{"compound": "rhombohedral Sb2Te3", "space_group": "R-3m", "system": "interstitial N", "method": "r2SCAN+rVV10", "nearest-neighbour N–Te distance, charge state -1 [angstrom]": 2.07, "nearest-neighbour N–Sb distance, charge state -3 [angstrom]": 2.09}
{"compound": "oxygen vacancy (V_O) in amorphous indium gallium oxide with In:Ga = 1:5", "system": "180-atom sample no. 6, Fermi level at the conduction band minimum, against ½O2", "method": "hybrid DFT (HSE06)", "remark": "a learned potential made the glass; not checked against measurements", "minimum formation energy among the sites for charge 0 [eV]": 2.33}
{"compound": "β-Si3N4(0001) with 6.0 OH and 6.0 NH per nm²", "system": "reaction N-H* + HfCl4 → N-HfCl3* + HCl, 1.50 nm² cell, gas at 10 Pa", "method": "transition-state theory on ωB97M-V//r2SCAN+rVV10", "remark": "r2SCAN+rVV10 missed its lab check on sticking probabilities; a higher saddle may lie on the way; a lower path may exist; includes a surface proton's move; other bonds change too; the slab has a lower form; with estimated vibrations", "log10 of net reaction events per site per second at 150 °C, disregarding competing reactions": -18.3, "log10 of net reaction events per site per second at 250 °C, disregarding competing reactions": -12.5, "log10 of net reaction events per site per second at 350 °C, disregarding competing reactions": -9.3, "log10 of net reaction events per site per second at 450 °C, disregarding competing reactions": -8.0}
{"compound": "the gas-phase protolysis Ru(CH3)Cp(CO)2 + HCl → RuCpCl(CO)2 + CH4", "method": "transition-state theory with Eckart tunneling on r2SCAN-D4//ωB97X-D3(BJ)", "remark": "the same calculation in ωB97M-V missed its lab check on rates; one step's saddle wasn't found in DFT", "log10 k_HPL at 100 °C (k in cm³/molecule/s)": -24.2, "log10 k_HPL at 200 °C (k in cm³/molecule/s)": -21.9, "log10 k_HPL at 300 °C (k in cm³/molecule/s)": -20.3, "log10 k_HPL at 400 °C (k in cm³/molecule/s)": -19.2}
{"compound": "ZrB2", "space_group": "P6/mmm, hexagonal", "system": "vacancy-mediated migration of Co, on Zr's site, paired with a vacancy of Zr", "method": "RPBE on r2SCAN geometries", "remark": "not checked against measurements; an upper bound; a lower path may be missing; activation energies built on it missed their lab check", "migration energy in the (001) plane [eV]": 4.24, "energy of the highest solute–vacancy exchange transition state above the lowest-energy solute–vacancy pair [eV]": 1.39}
{"compound": "bare C54 TiSi2(001) surface", "system": "reaction [C4H9O3P]H* + HfCl4 → [C4H9O3P]HfCl3* + HCl at a full inhibitor layer of butylphosphonic acid (bound by BuPO3H2 → PC4H10O3* + H*; 3.8 per nm²), 1.57 nm² cell", "method": "rev-vdW-DF2//r2SCAN+rVV10", "remark": "not checked against measurements; the slab has a lower form", "transition-state level, with the zero of energy at the separated reactants [eV]": -0.50, "activation barrier from the adsorbed state [eV]": 0.59}
{"compound": "amorphous InGaZnO_x (In/Ga/Zn molar ratio 1/1/2)", "system": "Zn atom (bonded to 3 O and 1 H; to 4 O without the defect; 1.72 Å from the defect) at an O vacancy holding one H (charge +1; as H on metal; the missing O was bonded to 1 In, 1 Ga and 2 Zn; nearest metals Zn at 1.9 Å, Zn at 1.9 Å, In at 2.3 Å, Ga at 2.9 Å and Ga at 3.6 Å)", "method": "DFT (r2SCAN)", "remark": "not checked against measurements; a learned potential made the glass; without the cell's charged background, about 0.2 eV higher per unit of positive charge; with the core hole its sign may differ", "Zn 1s XPS binding energy shift (initial-state approximation) referenced to the mean of all Zn sites in the defect-free film [eV]": 0.49, "Zn 1s binding energy shift without final-state effects, relative to the same atom in the absence of the defect [eV]": 0.54}
{"compound": "NiSi", "space_group": "Pnma", "system": "Li migration by the vacancy mechanism, on Si's site, paired with a vacancy of Si, axes b < a < c", "method": "DFT (r2SCAN)", "Bader charge on Li in the most stable configuration [e]": 0.84, "Li magnetic moment in the lowest-energy configuration [μB]": 0.0, "ΔV_rel (ground state) [Å3]": -6.6, "minimum Li-Ni distance in the ground state [angstrom]": 2.39, "minimum Li-Si distance in the ground state [angstrom]": 2.64}